Relaxed structures from a DFT study of Rh on Hf's site in HfZrO4 (Pc)

They can include metastable forms and reference structures, such as a clean host or a free molecule. Learned potentials proposed many of the starting structures, and made any amorphous part.

A periodic cell (Hf23O96RhZr24, charge -3), relaxed in HSE06:
144
Lattice="-5.2731 -10.1022 5.0861 -5.25 5.0511 -10.1482 5.2808 -5.0511 -10.1641" pbc="T T T"
Zr -0.132 -1.134 -17.725
O -1.55 0.001 -16.655
O -1.393 -4.886 -16.49
O -0.679 -2.215 -15.943
Hf -2.432 -6.249 -15.212
Hf 0.215 -3.873 -15.215
Hf -2.43 -1.147 -15.24
O -3.778 -5.198 -13.961
O -1.163 -4.871 -13.95
O -3.844 -0.193 -13.973
O -1.245 0.258 -14.008
O -4.536 -7.891 -13.506
O -1.9 -7.239 -13.424
O -4.544 -2.864 -13.41
O 0.717 -2.837 -13.418
O -1.899 -2.156 -13.423
Zr -0.144 -1.069 -12.779
Zr -2.83 -8.959 -12.68
Zr -0.16 -6.253 -12.672
Zr -2.756 -3.845 -12.673
Zr 2.473 -3.842 -12.701
Zr -2.758 1.165 -12.733
Zr -5.404 -6.28 -12.64
O -3.813 -10.539 -11.575
O 3.867 -4.878 -11.475
O -1.334 -9.866 -11.42
O -4.037 -5.201 -11.406
O 1.217 -5.232 -11.425
O -1.424 -4.882 -11.407
O -4.01 -0.163 -11.415
O -1.383 0.185 -11.446
O -3.312 -7.864 -10.998
O -5.97 -7.157 -10.876
O -3.34 -2.844 -10.866
O -0.707 -2.195 -10.895
O -3.318 2.189 -10.851
O -0.699 -7.222 -10.82
O 1.958 -2.921 -10.831
O -5.937 -2.161 -10.824
Hf -2.454 -11.245 -10.186
Hf 0.191 -8.934 -10.163
Hf 2.829 -6.216 -10.169
Hf 0.171 -3.866 -10.159
Hf -2.415 -1.162 -10.161
Hf -2.502 -6.26 -10.135
Hf -5.094 -3.883 -10.14
Hf -5.063 1.2 -10.132
Rh -4.879 -8.58 -9.899
O 4.067 -4.858 -8.956
O -3.832 -10.201 -8.912
O -1.18 -9.936 -8.91
O -3.858 -5.257 -8.851
O 1.43 -5.257 -8.893
O -6.48 -4.86 -8.904
O -1.21 -4.876 -8.878
O -3.819 -0.184 -8.884
O -6.442 0.166 -8.878
O -1.184 0.205 -8.933
O 3.346 -7.276 -8.422
O -1.938 -12.261 -8.318
O 0.68 -7.934 -8.328
O -7.211 -7.179 -8.253
O -2.017 -7.224 -8.28
O -4.559 -2.889 -8.319
O 0.679 -2.88 -8.347
O -7.189 -2.179 -8.336
O -1.931 -2.177 -8.347
O -4.568 2.174 -8.32
Zr -0.146 -1.154 -7.658
Zr -0.149 -11.282 -7.632
Zr -2.817 -8.954 -7.563
Zr 2.495 -8.91 -7.613
Zr -0.167 -6.236 -7.608
Zr -8.037 -3.888 -7.641
Zr -2.786 -3.882 -7.605
Zr 2.476 -3.884 -7.625
Zr -5.414 -1.189 -7.607
Zr -2.786 1.201 -7.606
Zr -5.418 -6.327 -7.549
O -4.692 -8.173 -7.278
O -1.372 -9.918 -6.357
O -9.301 -5.233 -6.377
O -6.653 -4.874 -6.364
O -1.393 0.178 -6.374
O -3.964 -10.429 -6.327
O 1.228 -10.297 -6.341
O -4.012 -5.29 -6.307
O 1.154 -5.213 -6.35
O -1.421 -4.861 -6.33
O -4.038 -0.208 -6.336
O -0.716 -12.296 -5.831
O 1.929 -7.907 -5.818
O -0.672 -7.218 -5.769
O -8.596 -2.864 -5.828
O -3.346 -2.876 -5.791
O 1.929 -2.874 -5.786
O -5.968 -2.206 -5.789
O -0.717 -2.178 -5.812
O -3.29 2.1 -5.717
O -5.971 -7.105 -5.53
O -3.125 -8.062 -5.429
Hf -5.021 -8.871 -5.167
Hf 0.18 -13.979 -5.123
Hf -2.441 -11.289 -5.077
Hf 0.196 -8.937 -5.073
Hf -7.742 -6.212 -5.052
Hf -5.086 -3.902 -5.073
Hf 0.168 -3.859 -5.09
Hf -2.453 -1.167 -5.091
Hf -2.419 -6.236 -5.02
O -9.146 -5.197 -3.866
O -3.849 -10.307 -3.818
O -1.185 -9.936 -3.816
O -3.837 -5.231 -3.792
O -1.198 -4.861 -3.801
O -6.491 -4.846 -3.805
O -3.827 -0.189 -3.795
O -1.203 0.185 -3.847
O -1.938 -12.285 -3.256
O -4.563 -2.881 -3.26
O 0.705 -2.875 -3.277
O -1.929 -2.184 -3.29
O -4.594 -7.944 -3.192
O -7.251 -7.184 -3.185
O -1.914 -7.172 -3.153
Zr -2.803 -8.917 -2.585
Zr -0.158 -1.177 -2.573
Zr -5.439 -6.234 -2.541
Zr -0.134 -6.225 -2.517
Zr -2.789 -3.866 -2.526
O -4.035 -10.29 -1.284
O -1.427 -9.869 -1.283
O -4.023 -5.248 -1.26
O -1.399 -4.847 -1.253
O -0.711 -2.187 -0.754
O -3.336 -7.919 -0.706
O -5.981 -7.224 -0.71
O -3.359 -2.85 -0.74
Hf -2.42 -11.279 -0.012
Hf -5.08 -8.92 -0.023
Hf -2.447 -6.229 -0.004
O -3.856 -10.285 1.24
O -3.821 -5.22 1.268
O -4.573 -7.925 1.793

A periodic cell (Hf23O96RhZr24, charge -3), relaxed in HSE06:
144
Lattice="-5.2731 -10.1022 5.0861 -5.25 5.0511 -10.1482 5.2808 -5.0511 -10.1641" pbc="T T T"
Zr -0.123 -1.125 -17.843
O -1.426 -4.884 -16.473
O -1.374 0.206 -16.482
O -0.704 -2.193 -15.953
Hf -2.501 -6.251 -15.204
Hf 0.208 -3.86 -15.21
Hf -2.41 -1.17 -15.236
O -3.798 -0.169 -13.959
O -1.172 0.193 -13.969
O -3.783 -5.148 -13.924
O -1.162 -4.86 -13.942
O -1.938 -7.236 -13.428
O -4.553 -2.855 -13.399
O 0.725 -2.844 -13.425
O -1.916 -2.163 -13.431
O -4.522 -7.97 -12.936
Zr -2.781 -8.968 -12.701
Zr -0.128 -6.211 -12.688
Zr -2.752 -3.832 -12.657
Zr -0.131 -1.17 -12.709
Zr -2.782 1.2 -12.67
Zr -5.384 -6.175 -12.649
Zr 2.577 -3.767 -12.588
O 3.699 -5.088 -11.548
O -4.043 -10.302 -11.383
O -1.377 -9.914 -11.444
O -4.015 -5.228 -11.377
O 1.157 -5.193 -11.398
O -1.426 -4.868 -11.4
O -4.037 -0.205 -11.409
O -1.392 0.183 -11.426
O -0.699 -7.225 -10.866
O -3.351 -2.852 -10.853
O -5.972 -2.207 -10.859
O -0.748 -2.2 -10.912
O -5.971 -7.186 -10.8
O 1.823 -2.825 -10.847
O -3.309 2.113 -10.816
O -3.259 -7.975 -10.704
Hf -2.468 -11.265 -10.219
Hf -5.067 -8.897 -10.169
Hf 0.198 -8.92 -10.177
Hf 0.146 -3.872 -10.15
Hf -2.443 -1.165 -10.153
Hf -2.444 -6.238 -10.126
Hf 2.82 -6.232 -10.145
Hf -5.087 -3.878 -10.114
Hf -5.077 1.158 -10.119
O -3.828 -10.279 -8.884
O -1.21 -9.899 -8.919
O 1.373 -5.272 -8.889
O -3.822 -5.23 -8.861
O -6.451 -4.883 -8.875
O -1.21 -4.869 -8.864
O -3.815 -0.213 -8.863
O -6.442 0.131 -8.865
O -1.174 0.157 -8.906
O 3.926 -4.976 -8.843
O -1.937 -12.297 -8.556
O 3.362 -7.325 -8.368
O -1.902 -2.205 -8.37
O -4.572 -7.922 -8.301
O 0.693 -7.926 -8.348
O -7.201 -7.223 -8.316
O -1.924 -7.203 -8.29
O -4.555 -2.88 -8.322
O 0.75 -2.877 -8.339
O -7.189 -2.209 -8.319
O -4.567 2.153 -8.338
Zr -0.193 -11.282 -7.687
Zr 2.498 -3.951 -7.665
Zr -2.799 -8.909 -7.633
Zr 2.486 -8.934 -7.603
Zr -5.431 -6.219 -7.593
Zr -0.148 -6.241 -7.604
Zr -2.78 -3.864 -7.592
Zr -5.441 -1.204 -7.571
Zr -0.143 -1.197 -7.622
Zr -2.798 1.192 -7.616
Zr -8.16 -3.87 -7.5
O -4.033 -10.273 -6.352
O 1.178 -10.277 -6.355
O -1.393 -9.891 -6.351
O -9.145 -5.43 -6.427
O -1.42 0.172 -6.357
O -1.079 -12.476 -6.315
O -4.027 -5.236 -6.325
O 1.248 -5.23 -6.344
O -1.398 -4.859 -6.325
O -6.639 -4.816 -6.319
O -4.067 -0.188 -6.309
O -3.335 -7.911 -5.792
O 1.907 -7.898 -5.8
O -5.981 -7.238 -5.803
O -0.699 -7.23 -5.774
O -8.761 -2.798 -5.776
O -3.362 -2.833 -5.811
O 1.941 -2.84 -5.829
O -6.03 -2.202 -5.773
O -0.711 -2.199 -5.827
O -3.364 2.194 -5.843
Hf -2.409 -11.272 -5.114
Hf -5.09 -8.919 -5.087
Hf 0.181 -8.928 -5.073
Hf -7.764 -6.198 -5.073
Hf -2.44 -6.225 -5.068
Hf -5.085 -3.869 -5.07
Hf 0.207 -3.844 -5.065
Hf -2.448 -1.15 -5.038
Rh -0.04 -12.802 -4.645
O -3.826 -10.317 -3.825
O -1.245 -9.868 -3.811
O -3.811 -5.214 -3.811
O -6.443 -4.892 -3.819
O -1.172 -4.879 -3.809
O -3.787 -0.146 -3.771
O -1.15 0.175 -3.834
O -9.027 -5.344 -3.694
O -1.77 -12.404 -3.446
O -4.545 -7.93 -3.305
O -7.159 -7.279 -3.265
O -1.936 -7.215 -3.261
O -4.57 -2.857 -3.267
O 0.716 -2.856 -3.275
O -1.914 -2.235 -3.325
Zr -2.799 -8.922 -2.561
Zr -5.418 -6.247 -2.55
Zr -0.16 -6.233 -2.529
Zr -2.777 -3.862 -2.527
Zr -0.155 -1.141 -2.464
O -4.055 -10.28 -1.285
O -1.428 -9.915 -1.268
O -4.056 -5.244 -1.268
O -1.433 -4.897 -1.251
O -3.355 -7.903 -0.775
O -5.99 -7.245 -0.783
O -3.374 -2.861 -0.751
O -0.723 -2.257 -0.718
Hf -2.467 -11.264 0.032
Hf -5.099 -8.921 -0.016
Hf -2.466 -6.262 0.025
O -3.838 -10.218 1.236
O -3.82 -5.198 1.244
O -4.54 -7.856 1.71

A periodic cell (Hf23O96RhZr24, charge -4, net moment 1 μB), relaxed in HSE06:
144
Lattice="-5.2731 -10.1022 5.0861 -5.25 5.0511 -10.1482 5.2808 -5.0511 -10.1641" pbc="T T T"
Zr -0.118 -1.078 -17.844
O -1.389 -4.854 -16.497
O -1.363 0.213 -16.476
O -0.702 -2.19 -15.972
Hf -2.453 -6.205 -15.217
Hf 0.185 -3.861 -15.245
Hf -2.4 -1.164 -15.223
O -1.168 -4.912 -13.977
O -3.803 -0.172 -13.954
O -1.17 0.224 -13.964
O -3.935 -5.423 -13.928
O -1.94 -7.265 -13.429
O -4.587 -2.885 -13.409
O 0.707 -2.879 -13.43
O -1.895 -2.142 -13.429
O -4.605 -8.04 -12.83
Zr -2.833 -8.947 -12.671
Zr -0.155 -6.249 -12.685
Zr -2.812 -3.907 -12.73
Zr 2.484 -3.866 -12.711
Zr -0.155 -1.174 -12.706
Zr -2.784 1.204 -12.664
Zr -5.435 -6.286 -12.644
O 3.755 -4.95 -11.481
O -1.393 -9.927 -11.426
O -4.02 -5.266 -11.375
O 1.209 -5.231 -11.436
O -1.375 -4.881 -11.415
O -4.051 -0.186 -11.406
O -1.4 0.174 -11.427
O -4.018 -10.342 -11.348
O -0.695 -7.242 -10.872
O 1.92 -2.862 -10.889
O -3.37 -2.84 -10.861
O -5.983 -2.209 -10.863
O -0.71 -2.19 -10.879
O -3.294 2.116 -10.796
O -5.969 -7.173 -10.703
O -3.225 -7.992 -10.643
Hf -2.439 -11.269 -10.155
Hf -5.045 -8.895 -10.165
Hf 0.194 -8.936 -10.154
Hf 0.175 -3.888 -10.176
Hf -2.45 -1.186 -10.16
Hf -2.427 -6.222 -10.129
Hf 2.824 -6.217 -10.132
Hf -5.072 -3.885 -10.147
Hf -5.079 1.185 -10.118
O -3.82 -10.297 -8.859
O -1.17 -9.945 -8.892
O 1.383 -5.257 -8.906
O -3.824 -5.239 -8.863
O -6.462 -4.868 -8.882
O -1.202 -4.864 -8.875
O -3.811 -0.202 -8.872
O -6.421 0.141 -8.876
O -1.186 0.167 -8.907
O 3.928 -4.921 -8.842
O -1.906 -12.292 -8.358
O 0.703 -7.897 -8.376
O 3.391 -7.292 -8.411
O 0.71 -2.883 -8.362
O -1.92 -2.189 -8.35
O -4.578 -7.935 -8.276
O -7.229 -7.189 -8.273
O -1.913 -7.199 -8.281
O -4.542 -2.887 -8.329
O -7.138 -2.202 -8.34
O -4.56 2.166 -8.316
Zr 2.514 -3.896 -7.665
Zr -0.144 -11.35 -7.566
Zr -2.775 -8.916 -7.619
Zr 2.499 -8.894 -7.619
Zr -5.428 -6.224 -7.604
Zr -0.13 -6.239 -7.586
Zr -8.101 -3.858 -7.571
Zr -2.775 -3.876 -7.603
Zr -5.409 -1.199 -7.599
Zr -0.143 -1.194 -7.639
Zr -2.792 1.192 -7.616
O -1.408 -9.869 -6.352
O -9.139 -5.457 -6.359
O -1.409 0.165 -6.375
O -4.036 -10.28 -6.336
O 1.25 -10.25 -6.341
O -4.022 -5.239 -6.328
O 1.243 -5.191 -6.349
O -1.396 -4.853 -6.323
O -6.626 -4.822 -6.326
O -4.044 -0.185 -6.329
Rh 0.193 -13.926 -6.022
O 1.888 -7.813 -5.899
O -8.598 -2.795 -5.87
O -0.753 -12.179 -5.811
O -3.334 -7.911 -5.783
O -5.97 -7.236 -5.798
O -0.696 -7.227 -5.771
O -3.343 -2.849 -5.807
O 1.937 -2.845 -5.78
O -5.974 -2.178 -5.773
O -0.704 -2.191 -5.814
O -3.332 2.166 -5.771
Hf -2.438 -11.266 -5.081
Hf -5.088 -8.924 -5.086
Hf -2.433 -6.23 -5.069
Hf -5.082 -3.875 -5.073
Hf 0.21 -3.851 -5.061
Hf -2.442 -1.164 -5.08
Hf 0.224 -8.927 -5.044
Hf -7.712 -6.213 -5.041
O -1.199 0.216 -3.854
O -3.863 -10.293 -3.821
O -1.246 -9.89 -3.832
O -3.801 -5.216 -3.804
O -6.423 -4.904 -3.815
O -1.177 -4.863 -3.798
O -3.825 -0.188 -3.81
O -9.013 -5.349 -3.68
O -4.549 -7.921 -3.306
O -7.152 -7.28 -3.254
O -1.933 -7.216 -3.273
O -4.563 -2.877 -3.262
O 0.712 -2.846 -3.26
O -1.92 -2.186 -3.301
O -1.965 -12.243 -3.228
Zr -2.776 -8.936 -2.584
Zr -5.412 -6.243 -2.537
Zr -0.165 -6.24 -2.518
Zr -2.774 -3.857 -2.519
Zr -0.162 -1.121 -2.508
O -4.042 -10.29 -1.286
O -1.417 -9.916 -1.267
O -4.064 -5.246 -1.254
O -1.447 -4.899 -1.244
O -3.342 -7.904 -0.844
O -6.015 -7.258 -0.774
O -3.361 -2.856 -0.745
O -0.718 -2.214 -0.742
Hf -2.471 -11.262 0.028
Hf -5.073 -8.907 -0.045
Hf -2.493 -6.275 0.042
O -3.878 -10.224 1.245
O -3.783 -5.142 1.26
O -4.423 -7.708 1.505

A periodic cell (Hf23O96RhZr24, charge -4, net moment 1 μB), relaxed in HSE06:
144
Lattice="-5.2731 -10.1022 5.0861 -5.25 5.0511 -10.1482 5.2808 -5.0511 -10.1641" pbc="T T T"
Zr -0.143 -1.086 -17.84
O -1.423 -4.895 -16.482
O -1.377 0.195 -16.483
O -0.708 -2.198 -15.959
Hf 0.163 -3.881 -15.235
Hf -2.416 -1.157 -15.226
Hf -2.551 -6.336 -15.12
Rh -4.5 -8.136 -14.742
O -3.807 -0.162 -13.956
O -1.164 0.201 -13.978
O -3.826 -5.158 -13.912
O -1.192 -4.866 -13.941
O 0.688 -2.871 -13.427
O -4.544 -2.84 -13.394
O -1.923 -2.159 -13.413
O -1.953 -7.178 -13.243
O -4.759 -8.212 -12.657
Zr -5.398 -6.304 -12.662
Zr -0.146 -6.232 -12.671
Zr -2.768 -3.857 -12.673
Zr 2.491 -3.879 -12.688
Zr -0.134 -1.164 -12.712
Zr -2.791 1.215 -12.67
Zr -2.815 -8.948 -12.637
O 3.709 -5.044 -11.564
O -3.987 -10.39 -11.356
O -1.37 -9.931 -11.413
O -4.017 -5.267 -11.388
O 1.166 -5.207 -11.412
O -1.412 -4.853 -11.394
O -4.042 -0.194 -11.403
O -1.404 0.188 -11.436
O -3.343 -2.866 -10.851
O 1.907 -2.86 -10.872
O -5.962 -2.209 -10.909
O -0.72 -2.177 -10.886
O -0.668 -7.223 -10.806
O -3.314 2.137 -10.812
O -3.219 -8.003 -10.651
O -5.95 -7.156 -10.698
Hf -5.046 -8.911 -10.206
Hf 0.165 -3.865 -10.16
Hf -2.454 -1.159 -10.158
Hf -2.424 -11.296 -10.133
Hf 0.2 -8.947 -10.124
Hf -2.427 -6.235 -10.123
Hf 2.826 -6.205 -10.146
Hf -5.089 -3.889 -10.15
Hf -5.077 1.178 -10.111
O -3.821 -10.296 -8.871
O -1.159 -9.96 -8.873
O 1.37 -5.255 -8.903
O -3.83 -5.234 -8.874
O -6.464 -4.885 -8.9
O -1.215 -4.857 -8.875
O 3.913 -4.917 -8.86
O -3.816 -0.192 -8.865
O -6.427 0.14 -8.867
O -1.193 0.176 -8.92
O 3.367 -7.292 -8.369
O 0.708 -2.881 -8.354
O -7.119 -2.245 -8.438
O -1.924 -2.187 -8.366
O -1.918 -12.303 -8.34
O -4.584 -7.939 -8.297
O 0.704 -7.917 -8.331
O -7.233 -7.199 -8.293
O -1.923 -7.198 -8.276
O -4.555 -2.883 -8.328
O -4.568 2.177 -8.312
Zr -8.107 -3.912 -7.659
Zr 2.507 -3.901 -7.668
Zr -0.152 -1.187 -7.657
Zr -2.776 -8.929 -7.63
Zr 2.495 -8.921 -7.572
Zr -5.429 -6.244 -7.614
Zr -0.141 -6.225 -7.611
Zr -2.792 -3.866 -7.612
Zr -5.461 -1.209 -7.567
Zr -2.806 1.214 -7.607
Zr -0.079 -11.397 -7.519
O -9.136 -5.389 -6.461
O -1.419 0.154 -6.389
O -4.047 -10.276 -6.348
O 1.163 -10.173 -6.317
O -1.442 -9.835 -6.331
O -4.031 -5.243 -6.339
O 1.237 -5.213 -6.348
O -6.641 -4.8 -6.34
O -1.406 -4.841 -6.333
O -8.691 -2.557 -6.299
O -4.068 -0.199 -6.324
O -0.776 -12.203 -5.84
O -3.351 -7.897 -5.793
O 1.91 -7.86 -5.787
O -5.991 -7.218 -5.802
O -0.699 -7.191 -5.774
O 1.935 -2.871 -5.774
O -3.367 -2.849 -5.813
O -0.71 -2.192 -5.83
O -3.331 2.139 -5.754
O -6.026 -2.201 -5.708
Hf -2.419 -11.279 -5.088
Hf -5.09 -8.907 -5.093
Hf 0.152 -8.896 -5.06
Hf -7.764 -6.166 -5.092
Hf -2.449 -6.216 -5.082
Hf -5.092 -3.886 -5.075
Hf 0.192 -3.847 -5.064
Hf -2.452 -1.171 -5.075
O -1.201 0.18 -3.868
O -3.856 -10.272 -3.839
O -1.212 -9.916 -3.825
O -3.822 -5.219 -3.806
O -6.46 -4.876 -3.816
O -1.193 -4.875 -3.811
O -3.837 -0.196 -3.798
O -9.066 -5.301 -3.729
O -4.56 -7.916 -3.295
O -7.185 -7.25 -3.264
O -1.927 -7.234 -3.292
O -1.935 -2.223 -3.326
O -1.976 -12.231 -3.195
O -4.59 -2.878 -3.249
O 0.681 -2.87 -3.243
Zr -2.78 -8.938 -2.578
Zr -5.436 -6.236 -2.542
Zr -0.163 -6.222 -2.537
Zr -2.794 -3.851 -2.517
Zr -0.159 -1.124 -2.476
O -4.038 -10.305 -1.324
O -1.404 -9.919 -1.288
O -1.429 -4.881 -1.253
O -4.057 -5.255 -1.249
O -3.346 -7.921 -0.799
O -6.015 -7.274 -0.782
O -3.36 -2.861 -0.736
O -0.713 -2.221 -0.711
Hf -5.104 -8.952 -0.072
Hf -2.465 -11.28 -0.01
Hf -2.459 -6.26 0.008
O -3.884 -10.282 1.179
O -3.774 -5.209 1.283
O -4.572 -7.905 1.608

A periodic cell (Hf23O96RhZr24, charge -5), relaxed in HSE06:
144
Lattice="-5.2731 -10.1022 5.0861 -5.25 5.0511 -10.1482 5.2808 -5.0511 -10.1641" pbc="T T T"
Zr -0.145 -1.084 -17.866
O -1.409 -4.877 -16.479
O -1.377 0.208 -16.47
O -0.697 -2.186 -15.938
Hf -2.524 -6.282 -15.223
Hf 0.212 -3.863 -15.205
Hf -2.42 -1.178 -15.235
O -3.761 -5.105 -13.956
O -3.808 -0.18 -13.95
O -1.176 0.196 -13.961
O -1.15 -4.852 -13.938
O -1.938 -7.23 -13.432
O -4.554 -2.843 -13.407
O 0.736 -2.848 -13.383
O -1.923 -2.167 -13.43
O -4.536 -7.945 -13.035
Zr -2.811 -8.955 -12.73
Zr -5.466 -6.229 -12.675
Zr -0.127 -6.207 -12.696
Zr -2.761 -3.846 -12.669
Zr -0.14 -1.163 -12.704
Zr -2.793 1.203 -12.674
Zr 2.586 -3.73 -12.549
O 3.689 -5.103 -11.556
O -1.381 -9.9 -11.455
O -4.049 -10.294 -11.414
O -4.026 -5.235 -11.404
O 1.148 -5.186 -11.399
O -1.434 -4.876 -11.399
O -4.045 -0.204 -11.401
O -1.423 0.17 -11.426
O -0.698 -7.226 -10.863
O -3.353 -2.858 -10.853
O -5.951 -2.191 -10.873
O -0.743 -2.198 -10.895
O -3.268 -7.98 -10.75
O -3.301 2.113 -10.8
O -5.931 -7.188 -10.728
O 1.852 -2.87 -10.713
Hf -2.45 -11.264 -10.234
Hf -5.057 -8.913 -10.151
Hf 0.197 -8.929 -10.17
Hf -2.46 -1.167 -10.154
Hf -2.46 -6.253 -10.14
Hf 2.798 -6.202 -10.131
Hf -5.092 -3.893 -10.144
Hf 0.127 -3.884 -10.129
Hf -5.078 1.177 -10.122
O -3.813 -10.295 -8.91
O -1.189 -9.923 -8.897
O 1.337 -5.28 -8.883
O -3.836 -5.244 -8.878
O -6.452 -4.897 -8.881
O -1.245 -4.887 -8.863
O -3.824 -0.205 -8.861
O -6.436 0.16 -8.864
O -1.197 0.171 -8.911
O 3.884 -4.887 -8.833
O -1.925 -12.337 -8.618
O 0.7 -7.928 -8.354
O 3.357 -7.272 -8.356
O -7.131 -2.21 -8.393
O -1.93 -2.19 -8.363
O -4.55 -7.948 -8.301
O -7.21 -7.219 -8.302
O -1.93 -7.234 -8.298
O -4.549 -2.892 -8.319
O 0.637 -2.934 -8.278
O -4.577 2.169 -8.328
Zr -0.175 -11.332 -7.623
Zr -2.78 -8.963 -7.599
Zr 2.504 -8.933 -7.619
Zr -0.158 -6.255 -7.602
Zr -5.417 -6.246 -7.605
Zr -8.069 -3.91 -7.601
Zr -2.782 -3.874 -7.603
Zr 2.459 -3.907 -7.61
Zr -5.426 -1.199 -7.576
Zr -0.145 -1.186 -7.641
Zr -2.805 1.209 -7.622
O -9.11 -5.443 -6.469
O -1.142 -12.554 -6.397
O -4.09 -10.239 -6.409
O 1.232 -10.238 -6.42
O -1.419 0.18 -6.364
O -1.386 -9.945 -6.309
O -4.005 -5.248 -6.34
O 1.229 -5.233 -6.333
O -1.397 -4.869 -6.322
O -6.579 -4.844 -6.347
O -4.046 -0.172 -6.315
O -8.43 -2.864 -5.963
O -3.328 -7.92 -5.789
O 1.907 -7.889 -5.811
O -5.975 -7.252 -5.811
O -0.703 -7.255 -5.773
O -3.327 -2.848 -5.806
O -5.925 -2.154 -5.757
O -0.699 -2.182 -5.81
O -3.366 2.204 -5.848
O 1.924 -2.908 -5.68
Hf 0.188 -8.981 -5.078
Hf -5.081 -8.95 -5.101
Hf -7.751 -6.186 -5.099
Hf -2.438 -6.241 -5.066
Hf -5.074 -3.864 -5.091
Hf 0.178 -3.849 -5.045
Hf -2.442 -1.142 -5.039
Hf -2.239 -11.416 -4.933
Rh 0.049 -12.663 -4.801
O -3.861 -10.31 -3.859
O -1.264 -9.794 -3.769
O -3.82 -5.209 -3.826
O -6.455 -4.874 -3.84
O -1.191 -4.885 -3.803
O -3.789 -0.149 -3.775
O -1.147 0.172 -3.835
O -9.049 -5.339 -3.733
O -4.55 -7.919 -3.317
O -7.171 -7.255 -3.27
O -4.572 -2.861 -3.264
O -1.919 -2.236 -3.323
O -1.957 -7.196 -3.24
O 0.673 -2.894 -3.204
O -2.152 -12.128 -2.88
Zr -2.815 -8.941 -2.574
Zr -5.422 -6.238 -2.572
Zr -0.161 -6.24 -2.533
Zr -2.787 -3.858 -2.53
Zr -0.149 -1.136 -2.464
O -4.061 -10.276 -1.306
O -4.064 -5.233 -1.289
O -1.426 -9.867 -1.233
O -1.434 -4.874 -1.249
O -3.358 -7.898 -0.776
O -5.983 -7.246 -0.818
O -3.372 -2.847 -0.747
O -0.717 -2.225 -0.681
Hf -2.457 -11.284 -0.015
Hf -5.101 -8.921 -0.02
Hf -2.455 -6.259 0.007
O -3.853 -10.274 1.185
O -3.79 -5.186 1.212
O -4.514 -7.873 1.695
